Computed values

## In6BiSb2Te2Se (space group C2/m)
r²SCAN results
remark: doubtful: the cell and its end members may not have kept one structure
energy of mixing from In6Sb3Te2Se and In6Bi3Te2Se in the C2/m structure: -0.524 meV/atom